- ordinary-density a-SiO₂ constructed with a bond-switching algorithm, reaction Si-O + HBr → Si-Br + H-O of one molecule with one Si-O bond, at one 1.63 Å bond picked for a low product, with the attacked Si bonded to 4 O, and the leaving O to 2 Si at an angle of 133° to the bond: rev-vdW-DF2 on r²SCAN+rVV10 geometries (remark: not checked against measurements; the glass is a bond-switching model) energy of the unreacted molecule adjacent to the bond vs. the isolated molecule and guest-free glass -0.45 eV
- Pt adatom on freestanding monolayer 1T-ZrSe₂: HSE06 (remark: depends on the cell's size; such values missed their lab check) (0/2+) charge transition level above the VBM -0.12 eV, (0/2+) charge transition level below the CBM 1.32 eV, defect level ε(+2/0) with respect to the vacuum level -6.29 eV, (2−/1−) charge transition level above the VBM 1.52 eV, (2−/1−) charge transition level below the CBM -0.31 eV, defect level ε(-1/-2) with respect to the vacuum level -4.66 eV
- amorphous In-Zn-O with In:Zn = 1:3, O atom (bonded to 1 In and 3 Zn at 1.97 to 2.18 Å), defect-free, quenched sample 7: HSE06 on r²SCAN geometries (remark: such values missed their lab check; a learned potential made the glass) ¹⁷O QCC (C_Q) 3.74 MHz
- monoclinic hafnium(IV) oxide, H interstitial defect adjacent to W substituting for Hf (Hᵢ–W(Hf)), charge 0, C1 symmetry, atom: the defect's H, with 1 W and 1 Hf as neighbours: r²SCAN largest wavenumber from the one-atom partial Hessian (rest of the lattice frozen) 2149 cm^-1, second-highest vibrational wavenumber from the single-atom partial Hessian (all other atoms frozen) 1236 cm^-1, lowest principal Einstein frequency of the atom with the rest of the lattice held fixed 1040 cm^-1
- amorphous Zn₂SiO₄ with one added Mg atom, charge 0, mean over cells' lowest sites: r²SCAN+rVV10 on r²SCAN geometries (remark: not checked against measurements; a learned potential made the glass; charge or spin leaves the guest in some cells) solution energy relative to bulk Mg -2.44 eV, solution energy relative to a free Mg atom -4.25 eV
- elemental silicon, substitutional Se atom adjacent to a substitutional S atom (Se(Si)–S(Si)), net spin 0 μB at charge +2 and 1 μB at charge +1: DD-r²SCAN (remark: such values missed their lab check) 0 K emission peak width (FWHM) for capture of a CBM electron by the +2 charge state 0.05 eV, FWHM at 0 K of the luminescence from hole capture by a centre of charge +1 0.06 eV
- amorphous Ga-Zn-O with Ga:Zn = 2:1, Ga atom (bonded to 5 O; to 4 O without the defect; 2.34 Å from the defect) at an O vacancy (charge +2; the missing O was bonded to 2 Ga and 1 Zn; nearest metals Ga at 2.3 Å, Ga at 2.5 Å, Ga at 2.6 Å, Zn at 3.1 Å and Ga at 3.4 Å): r²SCAN (remark: such values missed their lab check; a learned potential made the glass) C_Q (e²qQ/h) of ⁷¹Ga -24.3 MHz, quadrupolar asymmetry 0.83
- h-boron nitride (space group P6₃/mmc, No. 194), Mg substituting for B adjacent to C substituting for B (Mg(B)–C(B)), at the measured lattice, charge +1, spin 1/2, about C1 symmetry, nucleus: N with 3 B at 1.44 to 1.45 Å, 2.41 Å from the atom with the most spin: PBEsol on HSE06 geometries a_iso(¹⁴N) 5.50 MHz, ¹⁴N anisotropic hyperfine constant b (A∥ = a + 2b) 2.20 MHz, CQ(¹⁴N) 0.29 MHz, spin density integrated over the atom's Voronoi cell 0.037 electrons